DFT results

monoclinic Zn4TiW3O12 (Cm); r2SCAN; formation energy from the elements: -2.10 eV/atom